Computed values

Within G0W0 from r²SCAN, LiTlZn₂S₄ (space group I-4, tetragonal) (start: r²SCAN) is found to have a smallest direct quasiparticle gap from G0W0 on top of r2SCAN of 2.54 eV and a smallest vertical gap minus band gap by single-shot GW on r2SCAN orbitals of 0.00 eV.
Na₂O₂ (space group Immm, orthorhombic) was studied in G0W0 with the Bethe-Salpeter equation (from r²SCAN), where its lowest direct exciton energy (G0W0+BSE) equals 3.65 eV and its calculated electron–hole binding energy counted in the optical gap E_opt equals 2.57 eV.
Within HSE, CoMnF₈ (space group P-1, triclinic) is found to have an electronic band gap at the HSE06 level of 1.58 eV.
Within r²SCAN, Ca₂Cu₁₅Ag₂ (space group R-3m, rhombohedral) is found to have an average volume per atom of 14.1 A^3/atom.
CaGe₃ (space group I4/mmm, tetragonal) was studied in r²SCAN, where its formation energy from the elements equals -0.26 eV/atom.
Within r²SCAN+rVV10, ReN₂Cl₄ (space group I4/m, tetragonal) is found to have a net spin moment of 0.00 μB/atom.
Li3AgS2 (space group R-3c) was studied in GGA-PBE, where its net spin moment equals 0.00 μB/atom.
KScW₂O₈ (space group C2/c, monoclinic) was studied in r²SCAN, where its calculated density equals 6.48 g/cm3 and its decomposition energy ΔE_d (compound minus competing phases) equals -25 meV atom⁻¹.
Lu4Ta3Os9 (space group Pm-3m) was studied in r²SCAN, where its calculated density equals 18.24 g/cm3, its cohesive energy E_c equals 7.38 eV/atom and its density of states at the Fermi level equals 0.31 per eV per atom.
Within r²SCAN, BaOsN2 (space group I-42d) (no spin) is found to have a calculated density of 9.04 g/cm3, a cohesive energy E_c of 5.16 eV/atom and a density of states at the Fermi level of 0.45 per eV per atom.
Ca₂NiSn₂ (space group Pmmn, orthorhombic) was studied in r²SCAN, where its formation energy from the elements equals -0.60 eV/atom.
Within HSE, Na₂H₂F₃(HF₂) (space group Amm2, orthorhombic) is found to have a net spin moment of 0.00 μB/atom.